{"formula": "MnTi2O4", "sg": "Fd-3m", "xc": "r2SCAN", "V/N [Å³/atom]": 11.2}
{"formula": "Ba2PCl", "sg": "R-3m, No. 166", "xc": "LDA", "remark": "doubtful", "static k value": 17.5}
{"formula": "calcium neodymium vanadium oxide CaNdV2O5", "sg": "P4/mmm, No. 123", "xc": "PET-OMat-S (machine-learned potential)", "elastic tensor component C44 [GPa]": 28.34, "Poisson's ratio (Voigt–Reuss–Hill average)": 0.364, "speed of sound (longitudinal, polycrystalline) [km s⁻¹]": 5.901, "polycrystalline transverse sound velocity [km s⁻¹]": 2.726, "Debye temperature Θ_D from the average sound velocity [K]": 388.5}
{"formula": "CrNBr", "sg": "Cmmm, No. 65", "case": "pressurized to 6 GPa", "xc": "PBE", "lattice constant a [Å]": 6.235, "cell length b [Å]": 9.112, "c lattice constant [Å]": 3.045, "ρ [g cm⁻³]": 5.603, "mean nearest-neighbor separation [Å]": 2.084, "first-shell ⟨d⟩ at the Cr site [Å]": 1.936}
{"formula": "Cu3Au-type Ni3Pt", "xc": "vdW-DF-C09", "net magnetization [μB per atom]": 0.59, "measured": "saturation moment per atom = 0.415 μB (Cu3Au type, 0 K, ordered state)"}
{"formula": "ordered In0.8Al0.2P", "sg": "R3m, No. 160", "xc": "PBE", "lattice constant a [Å]": 4.147, "c lattice constant [Å]": 50.85, "ρ [g cm⁻³]": 4.216, "mean nearest-neighbor separation [Å]": 2.514}
{"formula": "ordered MnSe0.5Te0.5", "sg": "P-6m2, No. 187", "case": "+1% (11-20) biaxial strain", "xc": "revPBE", "maximum local spin moment [μB]": 4.082}
{"formula": "Cu8SbAs3", "sg": "Amm2", "xc": "r2SCAN", "distance from Cu to its farthest first-shell neighbor [Å]": 2.773}
{"formula": "Ti2N2O", "sg": "Cmc21, No. 36", "xc": "MACE-MPA-0 (machine-learned potential)", "K_0 [GPa]": 69}
{"formula": "YSc4N5", "sg": "C2/m", "case": "-1% biaxial strain in the (001) plane", "xc": "LDA", "V/N [Å³/atom]": 11.4}
{"formula": "Li-Cr-Ru compound LiCrRu2", "sg": "Fm-3m, No. 225", "case": "+1% (001) biaxial strain", "xc": "PBE", "density of states within about 0.2 eV of the Fermi energy [states/eV per atom]": 0.825, "avg. Fermi velocity v_F [10⁵ m/s]": 3.416, "strain-induced change in total energy [meV/atom]": 2.052, "average in-plane stress (tensile positive) [GPa]": 2.850}
{"formula": "InGa3SeS3", "sg": "P3m1", "case": "-2% uniaxial strain along [0001]", "xc": "PET-OMAD-S+D3(BJ) (machine-learned potential)", "V/N [Å³/atom]": 21.7}